{"compound": "BaAg3Al2", "space_group": "Cmcm", "method": "r²SCAN", "plasma frequency [eV]": 3.40, "rms Fermi velocity [×10⁵ m/s]": 4.71, "resistivity times mean free path [×10⁻¹⁶ Ω m²]": 22.2, "lowest plasma frequency [eV]": 2.95, "highest plasma frequency [eV]": 3.97, "resistivity times mean free path along best axis [×10⁻¹⁶ Ω m²]": 17.7}
{"compound": "Ca4Pd2Ag5", "space_group": "P2/m, No. 10", "method": "r²SCAN", "plasma frequency [eV]": 4.87, "rms Fermi velocity [×10⁵ m/s]": 7.98, "resistivity times mean free path [×10⁻¹⁶ Ω m²]": 17.2, "lowest plasma frequency [eV]": 4.45, "highest plasma frequency [eV]": 5.41, "resistivity times mean free path along best axis [×10⁻¹⁶ Ω m²]": 13.9}
{"compound": "AgIn4Ga2", "space_group": "Cc, No. 9", "method": "r²SCAN", "plasma frequency [eV]": 4.87, "rms Fermi velocity [×10⁵ m/s]": 7.68, "resistivity times mean free path [×10⁻¹⁶ Ω m²]": 17.3, "lowest plasma frequency [eV]": 4.67, "highest plasma frequency [eV]": 5.10, "resistivity times mean free path along best axis [×10⁻¹⁶ Ω m²]": 15.8}
{"compound": "Sc4Ir2Cu3", "space_group": "P-3m1, No. 164", "method": "r²SCAN", "plasma frequency [eV]": 3.20, "rms Fermi velocity [×10⁵ m/s]": 3.56, "resistivity times mean free path [×10⁻¹⁶ Ω m²]": 18.4, "lowest plasma frequency [eV]": 3.10, "highest plasma frequency [eV]": 3.38, "resistivity times mean free path along best axis [×10⁻¹⁶ Ω m²]": 17.4}
{"compound": "Sc3BC3", "space_group": "Cmcm, No. 63", "method": "r²SCAN", "plasma frequency [eV]": 1.94, "rms Fermi velocity [×10⁵ m/s]": 3.31, "resistivity times mean free path [×10⁻¹⁶ Ω m²]": 48.0, "lowest plasma frequency [eV]": 1.92, "highest plasma frequency [eV]": 1.96, "resistivity times mean free path along best axis [×10⁻¹⁶ Ω m²]": 45.2}
{"compound": "Bi2Te3-type In2Te3", "space_group": "R-3m, No. 166", "method": "r²SCAN+rVV10", "plasma frequency [eV]": 2.40, "rms Fermi velocity [×10⁵ m/s]": 5.61, "resistivity times mean free path [×10⁻¹⁶ Ω m²]": 52.2, "lowest plasma frequency [eV]": 2.07, "highest plasma frequency [eV]": 2.95, "resistivity times mean free path along best axis [×10⁻¹⁶ Ω m²]": 32.7}
{"compound": "YCo2Ge2", "space_group": "P4/nmm, No. 129", "method": "r²SCAN", "plasma frequency [eV]": 2.70, "rms Fermi velocity [×10⁵ m/s]": 2.70, "resistivity times mean free path [×10⁻¹⁶ Ω m²]": 20.3, "lowest plasma frequency [eV]": 1.59, "highest plasma frequency [eV]": 3.11, "resistivity times mean free path along best axis [×10⁻¹⁶ Ω m²]": 15.9}
{"compound": "Ni5GeB2", "space_group": "I4/mcm", "method": "r²SCAN", "plasma frequency [eV]": 3.65, "rms Fermi velocity [×10⁵ m/s]": 3.18, "resistivity times mean free path [×10⁻¹⁶ Ω m²]": 12.8, "lowest plasma frequency [eV]": 3.10, "highest plasma frequency [eV]": 3.89, "resistivity times mean free path along best axis [×10⁻¹⁶ Ω m²]": 11.2}
{"compound": "VRu", "space_group": "Pmma, No. 51", "method": "r²SCAN", "plasma frequency [eV]": 2.76, "rms Fermi velocity [×10⁵ m/s]": 3.05, "resistivity times mean free path [×10⁻¹⁶ Ω m²]": 22.3, "lowest plasma frequency [eV]": 1.85, "highest plasma frequency [eV]": 3.39, "resistivity times mean free path along best axis [×10⁻¹⁶ Ω m²]": 14.9}
{"compound": "ordered W0.5Mo0.5Ni3", "space_group": "Pmm2, No. 25", "method": "r²SCAN", "plasma frequency [eV]": 3.77, "rms Fermi velocity [×10⁵ m/s]": 3.05, "resistivity times mean free path [×10⁻¹⁶ Ω m²]": 11.5, "lowest plasma frequency [eV]": 2.53, "highest plasma frequency [eV]": 5.41, "resistivity times mean free path along best axis [×10⁻¹⁶ Ω m²]": 5.61}
{"compound": "Y6As5", "space_group": "C2/m, No. 12", "method": "r²SCAN+rVV10", "plasma frequency [eV]": 2.43, "rms Fermi velocity [×10⁵ m/s]": 4.89, "resistivity times mean free path [×10⁻¹⁶ Ω m²]": 42.0, "lowest plasma frequency [eV]": 2.31, "highest plasma frequency [eV]": 2.57, "resistivity times mean free path along best axis [×10⁻¹⁶ Ω m²]": 37.3}
{"compound": "Zr3Mn2Ag", "space_group": "P4/mmm, No. 123", "method": "r²SCAN", "plasma frequency [eV]": 4.65, "rms Fermi velocity [×10⁵ m/s]": 4.66, "resistivity times mean free path [×10⁻¹⁶ Ω m²]": 11.3, "lowest plasma frequency [eV]": 4.13, "highest plasma frequency [eV]": 4.89, "resistivity times mean free path along best axis [×10⁻¹⁶ Ω m²]": 10.0}
{"compound": "Y2CuZn", "space_group": "P4/mmm, No. 123", "method": "r²SCAN", "plasma frequency [eV]": 4.13, "rms Fermi velocity [×10⁵ m/s]": 4.83, "resistivity times mean free path [×10⁻¹⁶ Ω m²]": 14.5, "lowest plasma frequency [eV]": 3.94, "highest plasma frequency [eV]": 4.47, "resistivity times mean free path along best axis [×10⁻¹⁶ Ω m²]": 12.1}
{"compound": "YbPtSn", "space_group": "P-62m, No. 189", "method": "r²SCAN", "plasma frequency [eV]": 3.09, "rms Fermi velocity [×10⁵ m/s]": 2.73, "resistivity times mean free path [×10⁻¹⁶ Ω m²]": 15.4, "lowest plasma frequency [eV]": 2.80, "highest plasma frequency [eV]": 3.61, "resistivity times mean free path along best axis [×10⁻¹⁶ Ω m²]": 12.1}
{"compound": "La8MgCo2", "space_group": "C2/m", "method": "r²SCAN", "plasma frequency [eV]": 2.18, "rms Fermi velocity [×10⁵ m/s]": 2.45, "resistivity times mean free path [×10⁻¹⁶ Ω m²]": 28.2, "lowest plasma frequency [eV]": 1.86, "highest plasma frequency [eV]": 2.60, "resistivity times mean free path along best axis [×10⁻¹⁶ Ω m²]": 21.4}
{"compound": "ZrAgGaAl", "space_group": "Pmmm, No. 47", "method": "r²SCAN", "plasma frequency [eV]": 4.83, "rms Fermi velocity [×10⁵ m/s]": 6.86, "resistivity times mean free path [×10⁻¹⁶ Ω m²]": 15.6, "lowest plasma frequency [eV]": 4.26, "highest plasma frequency [eV]": 5.59, "resistivity times mean free path along best axis [×10⁻¹⁶ Ω m²]": 11.2}